DFT results

r2SCAN predicts that tetragonal K$_{3}$Nb$_{2}$O$_{6}$F [I4/mmm, no. 139] has a compression modulus of 98 GPa.

HSE06 gives K8SiTe3F6 [Pm-3m] a cell volume per atom of 30.4 Å3/atom.

r2SCAN gives cubic Sr$_{8}$Al$_{12}$AsO$_{24}$I [P$\bar{4}$3m, no. 215] a ρ of 3.23 g/cm^3, an energy relative to the most stable decomposition products of 0 meV atom⁻¹ and an energy of cohesion of 6.00 eV per atom.

r²SCAN+rVV10 gives monoclinic LiAl$_{5}$Te$_{8}$ [C2, no. 5] a net spin moment of 0.00 μB per atom.

r2SCAN gives trigonal Ni$_{3}$CoTe$_{8}$ (0001) [P$\bar{3}$m1, no. 164] (treated as non-magnetic) a surface energy γ of 0.13 J/m².

r2SCAN gives hexagonal Y$_{2}$Zr$_{7}$N$_{10}$ (0001) [P6$_{3}$/mmc, no. 194] an E$_{vac}$ − E$_{F}$ of 6.48 eV.

When Ni2SiO4 (Pnma) is measured, the shear modulus is 80.7 GPa (olivine, single crystal, 298 K, Hill average of single-crystal constants, Brillouin scattering). r2SCAN predicts that liebenbergite (Ni$_{2}$SiO$_{4}$) has a G of 80 GPa and an E of 206 GPa.

r2SCAN predicts that orthorhombic ScNi$_{4}$Si [Cmmm, no. 65] has a cell volume per atom of 12.5 Å3/atom.

Experiment gives ZnGa2Se4 (phase not stated) a band gap of 2.2 eV (298 K, approximate value). HSE06 gives monoclinic ZnGa$_{2}$Se$_{4}$ [C2, no. 5] a theoretical bandgap of 2.36 eV.

HSE06 predicts that tetragonal AgCu$_{2}$VTe$_{4}$ [P$\bar{4}$2m, no. 111] has a theoretical bandgap of 1.09 eV.

r²SCAN+rVV10 gives the (021) surface of BeF2 [Cmcm] a VBM depth below vacuum of 10.47 eV.

r2SCAN predicts that orthorhombic Ag$_{2}$Mg$_{29}$GeO$_{32}$ [Cmmm, no. 65] has an E$_{f}$ of -2.71 eV per atom.

r2SCAN gives CsCa3Pt [P21/c] a cell volume per atom of 48.6 Å3/atom.

r²SCAN+U+rVV10 predicts that rhombohedral BiTi(PO$_{4}$)$_{3}$ [R$\bar{3}$, no. 148] has a cell volume per atom of 13.4 Å3/atom.

r²SCAN+rVV10 gives the H interstitial (H$_\text{i}$) in zincblende MnTe a H–host binding energy for a single guest atom of -0.64 eV, a ΔV$_{rel}$(H_i) of -10.9 Å^3 and a net cell magnetic moment change ΔM for one added H atom of 1 Bohr magnetons.

r2SCAN gives NiCuBi6 [Pmn21] a net spin moment of 0.00 μB per atom.